Q: What does r²SCAN give for sinoite (disilicon dinitride oxide) (-4.5% biaxial strain in the (010) plane, other dimensions held)?
A: The theoretical band gap is 6.43 eV.

Task: estimate the LDA result for Cd$_{2}$InN (R-3m).
Answer: theoretical band gap 0.00 eV

Q: What does HISS give for In$_{4}$GaSb$_{5}$ (R3m) (remark: doubtful)?
A: The theoretical band gap is 0.38 eV.
As measured, Ga0.2In0.8Sb (alloy, F-43m) has a band gap of 0.23 eV (polycrystal, 300 K, electrical and optical).

Task: estimate the LDA result for tetragonal Ag1 Au2 In2 Pd1 (P4̄m2, no. 115).
Answer: theoretical band gap 0.00 eV

Q: What does HSE give for diyttrium dioxide sulfide (Y$_{2}$O$_{2}$S) (P6$_{3}$/mmc)?
A: The theoretical band gap is 4.01 eV.
Experimentally, Y2O2S (P-3m1) has a band gap of 4.7 eV.

Task: estimate the B3PW91 result for Ge$_{2}$TeS$_{2}$Se (Cm).
Answer: theoretical band gap 1.75 eV

Task: estimate the LC-ωPBE result for Sr$_{2}$CoZnO$_{2}$Se$_{2}$ (P3m1) (-1.5% uniaxial strain along [11-20], other dimensions held) (remark: not the ground state).
Answer: theoretical band gap 7.29 eV

Q: What does DD-r²SCANH+SOC give for HgZn$_{4}$Te$_{3}$S$_{2}$ (P1)?
A: The theoretical band gap is 1.88 eV.

Q: What does WC give for L12 TiRh$_{3}$ (+3% uniaxial strain along [001], other dimensions held)?
A: The theoretical band gap is 0.00 eV.
In experiments on unstrained TiRh3 (Pm-3m), the band gap is 0 eV (a metal, no gap).

Q: What does HSE give for Mg3BN3 (P4/mmm) (started as P4/mmm)?
A: The theoretical band gap is 1.18 eV.

Q: What does HSE give for AgBiSnS$_{4}$ (Imma)?
A: The theoretical band gap is 0.83 eV.

Q: What does HSE give for HfSnO$_{4}$ (I-4m2) (-0.8% biaxial strain in the (110) plane)?
A: The theoretical band gap is 4.94 eV.

Q: What does r²SCAN+SOC give for Heusler LuPd$_{2}$Sn (+0.75% shear strain between [001] and [110])?
A: The theoretical band gap is 0.00 eV.
Experiment gives unstrained LuPd2Sn (BiF3 type, Fm-3m) a band gap of 0 eV (a metal, no gap).

Q: What does r²SCAN give for Ag$_{3}$InAl$_{6}$ (P-3m1)?
A: The theoretical band gap is 0.00 eV.

Task: estimate the LDA result for MgGa$_{2}$O$_{3}$Se (P1).
Answer: theoretical band gap 1.92 eV

Task: estimate the rVV10 result for ZrSn2S2Se4 (P3m1).
Answer: theoretical band gap 0.29 eV

Q: What does TPSS give for GaAl$_{4}$N$_{2}$P$_{3}$ (I-4m2) (+1.6% biaxial strain in the (001) plane) (remark: doubtful: the gap is so narrow that the bands may be crossed or inverted)?
A: The theoretical band gap is 0.12 eV.

Q: What does HSEsol give for Sc3GaN4 (C2/m) (on the lattice of Sc3InN4)?
A: The theoretical band gap is 1.64 eV.

Q: What does AM05 give for Rb$_{2}$Li$_{2}$ThO$_{4}$ (C2/m)?
A: The theoretical band gap is 2.93 eV.

Task: estimate the r²SCAN result for AgTlSTe (I2$_{1}$2$_{1}$2$_{1}$).
Answer: theoretical band gap 0.00 eV

Task: estimate the HISS result for Cu$_{5}$AgSi (P4/mmm) (remark: doubtful: it relaxed to a cell whose proportions differ from the given one's by over 8%).
Answer: theoretical band gap 0.00 eV

Task: estimate the HLE16 result for Ga$_{5}$Al$_{3}$As$_{8}$ (R3m).
Answer: theoretical band gap 1.08 eV

Task: estimate the HSEsol result for Ir$_{2}$Pd$_{3}$ (C2/m).
Answer: theoretical band gap 0.00 eV

Q: What does HSE give for MgYRh4 (F-43m)?
A: The theoretical band gap is 0.00 eV.

Task: estimate the GGA-PBEsol result for cadmium monosulfide (CdS) (P6$_{3}$mc).
Answer: theoretical band gap 1.02 eV
Measurements on CdS (hexagonal (greenockite)) find a band gap of 2.42 eV (direct).

Q: What does HSE12 give for ZrAuAl (F-43m)?
A: The theoretical band gap is 1.02 eV.

Q: What does HSE12 give for MgZn2S3 (P3m1) (at 0.5 GPa)?
A: The theoretical band gap is 3.96 eV.

Q: What does r²SCAN give for BaCu$_{2}$As$_{2}$ (P4/mmm) (on the lattice of BaPd2As2)?
A: The theoretical band gap is 0.00 eV.

Task: estimate the DD-RSH-CAM result for NaAlSTe (I212121).
Answer: theoretical band gap 4.07 eV

Q: What does r²SCAN+SOC give for Ta$_{2}$MoAu (Fm-3m)?
A: The theoretical band gap is 0.00 eV.

Task: estimate the HSE03 result for SrMgAgSn2 (I-4m2) (-3% uniaxial strain along [001]).
Answer: theoretical band gap 0.00 eV

Q: What does DD-RSH-CAM give for BaAlGaB$_{2}$O$_{7}$ (R3) (+2.4% uniaxial strain along [11-20])?
A: The theoretical band gap is 8.85 eV.